## Mn5Si3-type Zr5Si3 [P63/mcm, No. 193]
RPBE//rev-vdW-DF2 results
enthalpy of formation at 298 K (harmonic approximation): -0.815 eV atom⁻¹